Simulation summary

* a-SiO2 surface, F surface density 4.1 nm⁻², etch step (*O)SiF3 + H(g) → *O• + SiHF3(g) (H• breaking the last Si-O back bond, from the Si side; once the site has reacted with 2 HF), starting geometry around one Si atom: Si-F bonds of 1.56, 1.57 and 1.57 Å, Si-O bond of 1.60 Å, in a cell of 1.45 nm²: RPBE//r2SCAN+rVV10 (remark: r2SCAN+rVV10 missed its lab check on barriers; one patch of a glass that a learned potential made; one site of one small amorphous model; other bonds change too; semilocal DFT tends to lower or remove radicals' barriers; the surface is metastable, as it has a lower form) forward activation barrier from an intermediate state 1.82 eV, saddle-point energy relative to the separated reactants 1.87 eV, barrier for the reverse step, starting from an intermediate 1.47 eV, overall energy barrier, desorption included (largest energy rise from any state to any later state) 1.87 eV